ReTaS2Se2, 2D sheet | MVS (remark: doubtful) | electron affinity χ: 4.9 eV
Hg3Pb2SSe4 (R3m) | LDA | effective mass of electrons: 0.17 mₑ